Co3Ge in Fm-3m by r2SCAN meta-GGA → K_0 198 GPa
trigonal Au3Ba2Ra4As3 in P-3m1, no. 164 by r²SCAN+rVV10 → K_0 27 GPa
BaThAs2 in P63/mmc by r²SCAN+rVV10 → K_0 62 GPa
trigonal Be2TiScSi2 in P-3m1, no. 164 by r2SCAN meta-GGA → K_0 120 GPa
orthorhombic NiGd in Cmcm, no. 63 by r2SCAN meta-GGA → K_0 75 GPa
hexagonal Nb3CsS6 in P-62m, no. 189 by r²SCAN+rVV10 → K_0 43 GPa
cubic ReTa in Pm-3m, no. 221 by r2SCAN meta-GGA → K_0 299 GPa
orthorhombic VPbKO4 in Ama2, no. 40 by r2SCAN meta-GGA → K_0 48 GPa